DFT results

| crystal | case | method | remark | result |
|---|---|---|---|---|
| fluorinated α-Al2O3(0001), with 15.3 F per nm² | reaction Al* + 3 F* + 2 HNMe2(g) → Al vacancy + AlF(NMe2)2(g) + 2 HF(g) at a top Al atom (originally bonded to 3 O and 3 F), 1.37 nm² cell | rev-vdW-DF2//r2SCAN+rVV10 | r2SCAN+rVV10 missed its lab check on which materials etch | overall reaction energy, normalised to the number of atoms removed 5.92 eV |
| gaseous NbS2⁺ | cation of: niobium disulfide | ωB97M-V//ωB97X-D3(BJ) | - | spin multiplicity of the ground state 1 |